Q: What does DFT (r2SCAN) give for Rb2Mg5Ga3 [I4/mmm]?
A: The magnetization M is 0.00 μB/atom.

Task: estimate the Boltzmann equation in the hybrid HSE06, with Si's mass set to 118.7 result for SiPN3 [P2_1, No. 4] (temperature: 300, mass of: Si, mass: 118.7).
Answer: average lattice thermal conductivity at 300 K from the Boltzmann transport equation (HSE06, mass of one element changed) 82.75 W/(m·K), phonon thermal conductivity κph in the best heat-conducting direction at 300 K from HSE06 Boltzmann transport, with the mass of one atomic species altered 92.55 W/(m·K), smallest principal value of the HSE06 BTE lattice thermal conductivity tensor at 300 K with the mass of one element artificially altered 74.24 W/(m·K), HSE06 BTE anisotropy factor of κ_lat (max/min over directions) at T = 300 K with the mass of one atomic species changed 1.25, average isotopically pure lattice thermal conductivity at 300 K (BTE, HSE06, atomic mass of one element changed) 86.35 W/(m·K) and mean relative phonon linewidth at 300 K (BTE, HSE06, one element's mass changed) 0.37 %

Task: estimate the DFT (r2SCAN) result for fcc Ti (remark: the magnetic order is undecided).
Answer: maximum on-site magnetic moment 0.46 μ_B, magnetization 0.00 T, abs((N_↑ − N_↓)/(N_↑ + N_↓)) at EF 0.00 % and magnetic energy difference ΔE = E_other − EFM (lowest-energy other order) -2 meV per magnetic atom

Task: estimate the rev-vdW-DF2 result for TlSbO3 [R-3].
Answer: ρ 6.87 g/cm^3 and decomposition energy ΔEd (compound minus competing phases) -87 meV/atom

Q: What does r²SCAN+rVV10 give for K2TeSe3 [P21/c]?
A: The ρ is 3.55 g/cm^3, the decomposition energy ΔEd (compound minus competing phases) is 8 meV/atom and the E_coh is 2.91 eV atom⁻¹.

Task: estimate the DFT (r2SCAN) result for a MnFe4Ga(1-11) slab [P-1, No. 2].
Answer: surface energy 2.15 J/m²

Q: What does hybrid DFT (HSE06) give for CaTi2SnO6 [Pmm2]?
A: The volume per atom is 13.3 Å3/atom.

Q: What does DFT (r2SCAN) give for Ni3Ge2 [R-3m, No. 166]?
A: The formation energy per atom is -0.26 eV atom⁻¹.